Ta5NbN6 (P-6) by PET-OMAD-S (machine-learned potential) => volume 11 Å³ per atom
SnV<sub>2</sub>O<sub>5</sub> (Cmc2<sub>1</sub>) by PBE+U => volume 11 Å³ per atom
PbSi<sub>2</sub>Ge<sub>3</sub> (Cm) by DFT (PBE) => volume 25 Å³ per atom
Pb2SSe (R-3m), +0.5% biaxial strain in the (0001) plane by DFT (r2SCAN) => volume 28 Å³ per atom